1. ZnAl3 (P-6m2): r²SCAN bulk resistivity × MFP, basal plane 6.093 10⁻¹⁶ Ω m², c-axis resistivity–mean free path product 6.305 10⁻¹⁶ Ω m²
2. BaSrZn (P4/mmm): PBEsol bulk resistivity × MFP, basal plane 15.70 10⁻¹⁶ Ω m², c-axis resistivity–mean free path product 28.11 10⁻¹⁶ Ω m², Voigt-Reuss-Hill Poisson ratio ν_VRH 0.222, longitudinal wave speed cL in a polycrystal 2.834 km s⁻¹, transverse sound velocity vt of the polycrystalline aggregate 1.695 km s⁻¹, Debye temperature (elastic) 166.4 K
3. PSi (I4mm): r2SCAN+rVV10 bulk resistivity × MFP, basal plane 7.670 10⁻¹⁶ Ω m², c-axis resistivity–mean free path product 59.44 10⁻¹⁶ Ω m²
4. ZrInGa2 (I-4m2), on the lattice of ZrInAl2: PBEsol bulk resistivity × MFP, basal plane 15.78 10⁻¹⁶ Ω m², c-axis resistivity–mean free path product 17.19 10⁻¹⁶ Ω m²
5. CuSiY (P4/nmm): PBEsol bulk resistivity × MFP, basal plane 18.84 10⁻¹⁶ Ω m², c-axis resistivity–mean free path product 38.20 10⁻¹⁶ Ω m², Voigt-Reuss-Hill Poisson ratio ν_VRH 0.247, longitudinal wave speed cL in a polycrystal 5.771 km s⁻¹, transverse sound velocity vt of the polycrystalline aggregate 3.347 km s⁻¹, Debye temperature (elastic) 423.2 K
6. TiZn2Zr (P4mm): r²SCAN bulk resistivity × MFP, basal plane 9.324 10⁻¹⁶ Ω m², c-axis resistivity–mean free path product 27.31 10⁻¹⁶ Ω m²
7. Ta2ZnGa3 (R-3m): PBEsol bulk resistivity × MFP, basal plane 19.70 10⁻¹⁶ Ω m², c-axis resistivity–mean free path product 20.65 10⁻¹⁶ Ω m², Voigt-Reuss-Hill Poisson ratio ν_VRH 0.271, longitudinal wave speed cL in a polycrystal 4.931 km s⁻¹, transverse sound velocity vt of the polycrystalline aggregate 2.764 km s⁻¹, Debye temperature (elastic) 372.6 K
8. MgC2 (P6/mmm), on the lattice of MgB2: r²SCAN bulk resistivity × MFP, basal plane 4.023 10⁻¹⁶ Ω m², c-axis resistivity–mean free path product 19.56 10⁻¹⁶ Ω m²